Computed values

Q: What does BEEF-vdW on rescaled rev-vdW-DF2 geometries give for Si substituting for one Ni atom at a depth of 1.4 Å in Al-terminated NiAl(100) (remark: the same calculation in rev-vdW-DF2 missed its lab check on pure metals; metastable, as the impurity lies over 1 eV lower away from the site)?
A: The segregation energy ΔE_seg referenced to a like site 4.3 Å beneath the surface (negative values favour this site) is -0.32 eV.